Computed values

compound; system; functional; remark; result
single Cu adatom on the bare anatase TiO₂(101) surface; -; transition-state theory on HSE06//r²SCAN+rVV10 with r²SCAN+rVV10's prefactor; "the same calculation in r2SCAN+rVV10 missed its lab check on barriers; the program warned about an electronic state"; "surface-diffusion hop rate per path, lowest-barrier direction, 25 °C 2.4e-05 s⁻¹; surface-diffusion hop rate per path, lowest-barrier direction, 100 °C 0.062 s⁻¹; surface-diffusion hop rate per path, lowest-barrier direction, 250 °C 480 s⁻¹; surface-diffusion hop rate per path, lowest-barrier direction, 400 °C 68000 s⁻¹"
Langmuir–Hinshelwood step acac(a) + CH₃OH(a) → Hacac(a) + CH₃O(a) over Ir(100); Hacac: acetylacetone (enol), acac: acetylacetonate; optB88-vdW//rev-vdW-DF2; not checked against measurements; reaction energy relative to isolated adsorbed species, without coadsorbate interactions -0.33 eV
single Ti adatom on 1L-MoTe₂; -; DFT-PBEsol; "the same calculation in r2SCAN+rVV10 missed its lab check on barriers; a closer site of lower spin may have been missed"; surface migration energy by the hopping mechanism, easiest direction 0.585 eV
addition channel of the gas-phase RuOF₄ + HBr reaction leading to Ru(OH)BrF₄; -; PW6B95-D3(BJ)//ωB97X-D3(BJ); "not checked against measurements; spin-contaminated; a far lower saddle may exist"; Δ‡H at 298 K (singlet PES, referenced to separated reactants) 124.8 kJ mol⁻¹
distorted, bare (100) slab of cubic TaN; "surface Ta atom (bonded to 5 N, and to Cl and Mo of the adsorbate; 0.5 Å below the adsorbate-free surface's top heavy atom; one of 2 alike) beside reacted MoOCl4 (split into Cl4Mo (on N and Ta) and O (on Ta)), coverage 0.65 per nm²"; RPBE ΔSCF on r²SCAN+rVV10 geometries; "its lab check passed, but had no case like this; the thin slab distorts; the surface is metastable, as it has a lower form; the slab is probably too thin, so it may be 0.4 eV off; its calibration, in a metal, may not carry over; other products may be lower"; Ta 4f7/2 core-level binding energy relative to E_F (calibrated against one experimental peak) 23.94 eV
zinc-blende BN; N on the B site, charge -1, spin 1/2, about Cs symmetry, nucleus: N with 2 N at 1.43 Å, part of the defect, 1.9 Å from the atom with the most spin; PBEsol on HSE06 geometries; -; "¹⁴N isotropic hyperfine coupling constant 280 MHz; axial part b of the ¹⁴N hyperfine interaction (A∥ = a_iso + 2b) 17.6 MHz; ¹⁴N quadrupole coupling constant e²qQ/h -7.83 MHz; atomic spin population (Voronoi partitioning) 0.393 electrons"
vacuum-separated Hf₀.₅Zr₀.₅O₂ (111) slab containing 6 cation layers and constructed from the monoclinic structure (space group P21/c); Hf and Zr in alternate planes, bare, doped with 2 Gd for Hf and 1 O vacancy per 49 Å² cell, dopants in the middle layers; one-shot HSE06 on r²SCAN+rVV10 orbitals and geometries; not checked against measurements; dopant formation energy with bixbyite Gd₂O₃ as source and monoclinic HfO₂ as sink 0.648 eV per Gd
gas-phase reaction Ti(CH₃O)F₃ + CH₃OH → Ti(CH₃O)₂F₂ + HF; -; ωB97M-V//ωB97X-D3(BJ); -; "quantum tunnelling correction factor at 100 °C from the Eckart model for the highest transition state 1; quantum tunnelling correction factor at 200 °C from the Eckart model for the highest transition state 1; quantum tunnelling correction factor at 300 °C from the Eckart model for the highest transition state 1; quantum tunnelling correction factor at 400 °C from the Eckart model for the highest transition state 1"
bare GaN(10-10) surface; "C atom (in C4H13N2Si; bonded to 3 H and N; C-N 1.49 Å; one of 2 alike) of reacted SiH(NMe2)3 (split into C4H13N2Si (on Ga and N) and C2H6N (on Ga)), coverage 1.01 per nm²"; r²SCAN+rVV10; other products may be lower; "bond length d(C-H) 1.09 Å; Δz above the uppermost heavy atom of the adsorbate-free surface 2.7 Å"
palladium in place of an tantalum atom in amorphous Ta₄N₅; mean over sites; DFT (r2SCAN); "not checked against measurements; a learned potential made the glass; some hops differ from the host atom's; only 1 site gave a value; sites were chosen for an easy hop of the host's atom"; vacancy-mechanism activation energy referenced to Ta self-diffusion, ΔE_m − E_b with E_b positive for attraction 0.23 eV
gas-phase dissociative electron attachment e⁻ + NiH(iPr-amd) → NiH + iPr-amd⁻; iPr-amd: N,N'-diisopropylacetamidinato; B2GP-PLYP-D3(BJ)//ωB97X-D3(BJ); "not checked against measurements; spin-contaminated"; minimum energy thermochemically required for the reaction at 0 K 1.57 eV
the reaction SiH3CH3* → CH3* + SiH3* on Si-terminated PtSi(011) (axes b < a < c) precovered with 17.7 Pt per nm²; 1.58 nm² cell; optB88-vdW//rev-vdW-DF2; "the same calculation in rev-vdW-DF2 missed its lab check on clean surfaces' barriers; only an estimate, as no saddle converged"; transition-state level on the energy profile, with the gas-phase reactant as zero 0.27 eV
a Si dangling bond (backed by two O and one Si) near the interface of SiO2 on Si(110); 1.4 Å into the amorphous SiO2 from interface 1, total charge 0, reaction: Si-H + HCl → Si-Cl + H2; r²SCAN+rVV10 + transition-state theory with a kT/h prefactor; "one path at one site in one model; the products have a lower arrangement; not checked against measurements"; "log10(k_reverse [s⁻¹]) at 125 °C, incl. ZPE -7.4; log10(k_reverse [s⁻¹]) at 400 °C, incl. ZPE 1.1"
beta-Si₃N₄; Si on the N site paired with Si on the N site, in its lowest form at each charge; hybrid DFT (HSE06); not checked against measurements; "E_f(strained) − E_f(unstrained) for q = -2 at E_F = E_VBM, hydrostatic ΔV/V_0 = -1.5% 511 meV; E_f(strained) − E_f(unstrained) for q = -2 at E_F = E_VBM, hydrostatic ΔV/V_0 = +1.5% -531 meV; change in defect formation energy at -2% biaxial strain in the (001) plane for charge state -2, with the Fermi level at the VBM 836 meV; change in defect formation energy at +2% biaxial strain in the (001) plane for charge state -2, with the Fermi level at the VBM -1018 meV; formation enthalpy change of the defect in charge state -2 with uniaxial loading along [100] to -1% strain, preferred orientation, Fermi energy at the valence-band edge -180 meV; formation enthalpy change of the defect in charge state -2 with uniaxial loading along [100] to +1% strain, preferred orientation, Fermi energy at the valence-band edge -381 meV"
the reaction TaCl5* → TaCl4* + Cl* on Si-terminated TaSi2(10-12) precovered with 13.8 H per nm²; 1.53 nm² cell; harmonic transition-state theory on r²SCAN+rVV10//rev-vdW-DF2; "the same calculation in rev-vdW-DF2 missed its lab check on clean surfaces' barriers; the surface itself rearranges; may be too fast, as any rise to the separated fragments isn't counted"; "log10(k_f/s⁻¹) at 200 °C 1.2; log10(k_f/s⁻¹) at 300 °C 3.1; log10(k_f/s⁻¹) at 400 °C 4.4"
zinc blende GaN co-doped with 8.33% Mg and 4.17% Ta on the cation sites; stress-free, one quasi-random Ga42Mg4Ta2N48 cell; DFT (r2SCAN); not checked against measurements; total energy difference with respect to the wurtzite phase 53.9 meV per formula unit